DFT results

Compound & Symmetry & Case & Method & Remark & Result \\
\hline
NaCaGd3Bi2Te2O13 & C2/m & - & DFT (r2SCAN) & the magnetic order is undecided & maximum local magnetic moment 6.87 μB; saturation magnetic polarisation J$_s$ 0.21 T; energy gain of the FM state over the most stable alternative spin configuration -2 meV per magnetic atom \\
CdZn$_7$Se$_8$ & No. 216 & - & hybrid DFT (HSE06) & - & calculated SOC-corrected band gap 2.08 eV \\
Zr8P3S9 & R-3m & - & r²SCAN+rVV10 & - & enthalpy of formation -1.70 eV atom⁻¹ \\
scheelite-type rubidium perrhenate & - & - & r²SCAN+rVV10 & - & mean atomic volume 18.1 Å³ per atom \\
Rb$_2$TeSe$_3$ & No. 198 & - & r²SCAN+rVV10 & - & mean atomic volume 34.9 Å³ per atom \\
Sr$_2$Pd$_2$Au$_{15}$ & No. 166 & (11$\bar{2}$3) facet & DFT (r2SCAN) & - & surface formation energy 0.96 J/m^2 \\
Ca2VN3 & C2/c & (010) surface & RPBE & - & adsorption energy of atomic nitrogen at the GGA-RPBE level 1.21 eV \\
La$_4$C$_9$ & No. 220 & - & DFT (r2SCAN) & - & magnetic moment 0.00 μB/atom \\
CsRbTe$_2$ & No. 26 & - & r²SCAN+rVV10 & - & calculated electronic band gap 1.26 eV \\
CsPt$_2$Ge$_2$ & No. 74 & face: (0 0 1) & DFT (r2SCAN) & - & surface energy of the most stable (001) termination 0.20 J/m^2 \\
HfZr$_2$Ni$_2$ & No. 12 & interstitial N atom & DFT (r2SCAN) & - & E$_{bind}$ (single N interstitial) 4.37 eV; excess volume of the cell with one added N atom over the pristine cell -0.3 Å^3 \\
Mn8Ir9Au5Al4 & Cmmm & (010) surface & DFT (r2SCAN) & on (010), next to Au, at a higher saddle than the lowest, with the bond at 2.11 Å & E$_{TS}$(H$_2$O dissociation, r²SCAN) 1.75 eV \\
CaReO4 & I41/a & - & DFT (r2SCAN) & - & mean atomic volume 13.1 Å³ per atom \\
Li$_{16}$Zn$_8$Al$_{16}$Se$_{39}$ & No. 1 & - & hybrid DFT (HSE06) & - & calculated smallest direct gap 3.22 eV; calculated SOC-corrected band gap 3.18 eV \\
PrNb$_3$O$_9$ & No. 33 & (010) facet & DFT (r2SCAN) & - & surface formation energy 0.93 J/m^2 \\
PrClF$_2$ & No. 11 & - & hybrid DFT (HSE06) & 4f levels left out & calculated electronic band gap 6.81 eV \\
AcCuSb$_2$ & No. 139 & (114) facet & DFT (PBEsol) & - & E$_{vac}$ − E$_F$ 3.96 eV \\
CsTi$_{15}$O$_6$N$_{12}$ & No. 162 & face: (2 -1 4) & DFT (r2SCAN) & - & {2−14} Wulff area fraction 30 % \\
RbNa$_2$Al$_4$Ti$_6$N$_{13}$ & No. 156 & - & r²SCAN+rVV10 & - & volumetric mass density 4.15 g/cm^3; E$_{compound}$ − E$_{competing}$ phases 36 meV/atom; E$_{coh}$ 5.76 eV atom⁻¹; N(E$_F$) 0.08 per eV per atom \\
Fe$_2$Ga$_5$N$_7$ & No. 44 & (010) facet & DFT (r2SCAN) & - & ionisation energy 5.51 eV \\
NiNb$_7$V$_7$AsO$_{32}$ & No. 1 & - & r²SCAN+U & - & shear modulus G 98 GPa; modulus of elasticity in tension 256 GPa \\
TiSi2O6 & C2/m & - & DFT (r2SCAN) & - & volumetric mass density 3.04 g/cm^3; E$_{compound}$ − E$_{competing}$ phases 28 meV/atom; E$_{coh}$ 6.55 eV atom⁻¹ \\
NaBiSiO$_5$ & No. 15 & - & DFT (r2SCAN) & - & magnetic moment 0.00 μB/atom \\
Co$_6$Ge$_2$B & No. 38 & - & DFT (r2SCAN) & - & maximum local magnetic moment 1.49 μB; saturation magnetic polarisation J$_s$ 0.00 T; spin polarization ratio at the Fermi energy (absolute value) 0.00 %; energy gain of the FM state over the most stable alternative spin configuration -11 meV per magnetic atom \\
Zn$_2$FeRu(P$_2$O$_7$)$_2$ & No. 2 & (1$\bar{1}$0) facet & RPBE & relaxed again to a volume 9% larger than its try's & adsorption energy of atomic hydrogen at the GGA-RPBE level -0.04 eV \\
CsSc$_2$Zr$_2$N$_5$ & No. 11 & - & DFT (r2SCAN) & - & calculated smallest direct gap 1.23 eV \\
Ti$_{30}$Nb$_6$WN$_{39}$ & No. 162 & - & DFT (r2SCAN) & - & mean atomic volume 9.8 Å³ per atom \\
Zn$_3$MoN$_4$ & No. 215 & - & hybrid DFT (HSE06) & - & enthalpy of formation -0.19 eV atom⁻¹ \\
Ni$_{16}$Be$_8$Si$_8$H & No. 71 & non-spin-polarized & DFT (r2SCAN) & - & enthalpy of formation -0.46 eV atom⁻¹ \\
Ba$_3$PtZrSe$_3$S$_3$ & No. 9 & K atom occupying a Ba lattice site & the study of a defect (r²SCAN, along one configuration coordinate) & - & width of the acceptor-related luminescence band at room temperature 0.36 eV; HR factor of the defect 19.0 \\
NiZnSn & No. 216 & - & DFT (r2SCAN) & - & volumetric mass density 7.93 g/cm^3; E$_{compound}$ − E$_{competing}$ phases 36 meV/atom; E$_{coh}$ 3.29 eV atom⁻¹; N(E$_F$) 0.41 per eV per atom \\
BaPd & No. 63 & - & DFT (r2SCAN) & - & mean atomic volume 30.6 Å³ per atom \\